Calculated properties

clean (111) surface of rhodium, O atom (in C2CoNO3; bonded to N) of reacted Co(CO)3(NO) (split into C2CoNO3 (on Rh) and CO (on Rh)), adsorbate coverage of 1.01 per nm²; PBEsol ΔSCF on r2SCAN+rVV10 geometries (remark: not checked against measurements; other products may be lower; a charge-transfer final state, so the main line may lie higher); O 1s XPS chemical shift referenced to O bonded to N in the free Co(CO)₃(NO) molecule after addition of the adsorbate-free surface's work function: -2.69 eV
TiAlN2 in I41/amd, O trapped at a vacancy of Ti, O next to 1 N and 1 Al, one Al atom moved from its own site to a site of Ti, host N displaced off the lattice sites; r²SCAN (remark: rough, from a coarse k-mesh); trace of the relaxation volume tensor: 3.3 Å^3
periodic stack of TiO₂ and GeO₂ (100) layers sharing one rutile lattice, 1 then 3 cation planes per repeat, cell relaxed to zero stress and then held fixed, P2/m symmetry, axes referred to ideal rutile, one domain, 0 K; r2SCAN+rVV10 with PBEsol's Born charges and ε∞ (remark: this method missed its lab check; undoped rutile TiO2 comes out much too soft); min. principal dielectric constant (static): 17.6; intermediate principal static dielectric constant: 21.3; largest principal zero-frequency dielectric constant: 52.1
amorphous In-Ga oxide (In:Ga = 1:2), O atom (bonded to 2 In and 1 Ga; 3.69 Å from the defect) at interstitial H (charge -1; as H on metal; nearest metals Ga at 1.5 Å, Ga at 2.2 Å, Ga at 2.8 Å, Ga at 3.1 Å and Ga at 3.7 Å); HSE06 on r2SCAN geometries (remark: such values missed their lab check; a learned potential made the glass; usually not the lowest form at this charge; includes a lasting rearrangement of the glass); ¹⁷O C_Q: 4.59 MHz
gaseous SnMe3(Me-amd), name: (N,N'-dimethylacetamidinato)trimethyltin; binary-encounter-Bethe (BEB) theory on Hartree-Fock orbitals with an ωB97M-V threshold (remark: not checked against measurements); 50 eV total electron ionisation (EI) cross-section: 25.6 Å²; 70 eV total electron ionisation (EI) cross-section: 27.1 Å²; 100 eV total electron ionisation (EI) cross-section: 26.2 Å²; 200 eV total electron ionisation (EI) cross-section: 20.6 Å²; 500 eV total electron ionisation (EI) cross-section: 12.0 Å²; 1000 eV total electron ionisation (EI) cross-section: 7.25 Å²
gaseous Al(CH3)2Cl, 10 Pa in N₂ diluent (100 Pa); ωB97M(2)//PBE0-D3(BJ) (remark: not checked against measurements); log10 of the monomeric fraction of all formula units in equilibrium at 100 °C: -1.8; log10 of the monomeric fraction of all formula units in equilibrium at 200 °C: -0.1; log10 of the monomeric fraction of all formula units in equilibrium at 300 °C: 0.0; log10 of the monomeric fraction of all formula units in equilibrium at 400 °C: 0.0
a-Si₃N₄ with 4.3 NH₂/nm² and 4.3 NH/nm², reaction N-H* + MoCl5 → N-MoCl4* + HCl at a full inhibitor layer of trichloro(propyl)silane (bound by Si(nPr)Cl3 + H* → SiC3H7Cl2* + HCl; 2.6 per nm²), surface cell area 1.16 nm²; HSE06-D3(BJ)//r2SCAN+rVV10 (remark: not checked against measurements; from a constrained structure, not a true saddle; its edge-sharing tetrahedra may be unusually reactive; one patch of a glass that a learned potential made; the slab has a lower form); TS energy relative to separated reactants: 0.89 eV; transition-state energy difference between the inhibited and uninhibited surfaces (inhibited − uninhibited, each at its best site): 2.16 eV
aqueous-phase [Cr(NH₃)(H₂O)₅]3+, octahedral, spin multiplicity 4; B3LYP-D4/C-PCM with no outer waters; O–H bond length for the most positively charged H: 0.975 Å; E_ZPE: 435.6 kJ mol⁻¹; coordination number of Cr: 6